{"compound": "C on Si's site with added H near the interface of nitrided SiO2 on 4H-SiC(11-20)", "system": "2.3 Å into the 4H-SiC from interface 1", "method": "HISS", "remark": "one site in one model; the passivant doesn't stay bonded at the defect; not checked against measurements", "H binding energy at fixed charge state q = +1 (free-atom reference, positive = bound) [eV]": 4.37, "H binding energy at fixed charge state q = 0 (free-atom reference, positive = bound) [eV]": 2.49, "energy required to remove the bound H as a free atom when the Fermi level lies at the 4H-SiC valence band maximum (VBM) [eV]": 4.37, "hydrogen binding energy referenced to the isolated atom (Fermi energy at the center of the 4H-SiC bandgap, positive if favorable) [eV]": 2.55}